{"compound": "Y5Ir2Bi", "space_group": "I4/mcm", "method": "r2SCAN meta-GGA", "plasma frequency [eV]": 2.29, "rms Fermi velocity [×10⁵ m/s]": 2.58, "resistivity times mean free path [×10⁻¹⁶ Ω m²]": 26.6, "lowest plasma frequency [eV]": 2.18, "highest plasma frequency [eV]": 2.34, "resistivity times mean free path along best axis [×10⁻¹⁶ Ω m²]": 26.5}